Task: estimate the ωB97M(2)//PBE0-D3(BJ) result for the gas-phase reaction CH3Br → CH3 + Br.
Answer: reaction enthalpy at 298 K 293.0 kJ/mol